Computed values

When the neutral Mo vacancy (next to 2 S and 4 Te) in Mo3 S4 Te4 W1 [Pmm2] (24-atom supercell, elemental reference states) is calculated with MACE-MPA-0 (machine-learned potential) (remark: doubtful: it includes the strain energy of another functional's geometry), the formation energy is 2.84 eV.